DFT results

crystal; case; functional; remark; result
low-density non-crystalline InGaZnO4 (mass density 5.24 g/cm³); "Ga atom (with a share of the trapped electrons; neighbours O at 1.88, 1.91 and 1.93 Å; nearest metal Ga at 2.67 Å; 1.6 Å from the defect) at an O vacancy (charge 0; the missing O was bonded to 2 Ga and 1 Zn; nearest metals Ga at 1.6 Å, Ga at 1.7 Å, Zn at 2.6 Å, Ga at 3.3 Å and Zn at 3.5 Å)"; LAK on r²SCAN geometries; "such values missed their lab check; a learned potential made the glass"; "nuclear quadrupole coupling constant C_Q of ⁷¹Ga -12.9 MHz; asymmetry η_Q of the quadrupole coupling tensor 0.02"
a free-standing (100) film of 6 cation layers cut from polar orthorhombic (Pca21) HfO2; polar axis c, with 2 × (O replaced by NH) on each face per 25 Å² cell; r²SCAN+rVV10; not checked against measurements; "distance between cation planes 1 and 2, counting inward from the surface (average of top and bottom faces) 2.532 Å; distance between cation planes 2 and 3, counting inward from the surface (average of top and bottom faces) 2.620 Å; distance between cation planes 3 and 4, counting inward from the surface (average of top and bottom faces) 2.621 Å"
methylated amorphous SiO2 with 2.8 × 10¹⁴ Si-CH3/cm² and 1.4 × 10¹⁴ OH/cm² (SiOCH model); "reaction O-H* + Ru(cymene)(chd) → O-Ru(chd)(cymene·H)* (Ru(cymene)(chd) = (1,3-cyclohexadiene)(p-cymene)ruthenium) at a full inhibitor layer of acetic acid (bound by AcOH + OH* → C2H3O2* + H2O; 0.7 per nm²), 10 Pa gas pressure, 1.45 nm² cell"; transition-state theory on r²SCAN+rVV10; "not checked against measurements; an unconfirmed saddle; one patch of a glass that a learned potential made; the product can fall back, so it assumes a further step that takes 1 s; the slab may have a lower form; with estimated vibrations"; "log10 of net reaction events per site per second at 150 °C, disregarding competing reactions -25.7; log10 of net reaction events per site per second at 250 °C, disregarding competing reactions -23.9; log10 of net reaction events per site per second at 350 °C, disregarding competing reactions -22.7"
a Si dangling bond (backed by three Si) near the interface of Al-doped HfO2/SiO2 on Si(001); 0.7 Å into the Si from interface 4, the lower (001) face of Si against SiO2; HISS; "one site in one model; the same calculation in HSE06 failed its lab check"; "+1/0 CTL with respect to the VBM of Si 0.19 eV; 0/-1 CTL with respect to the VBM of Si 1.31 eV"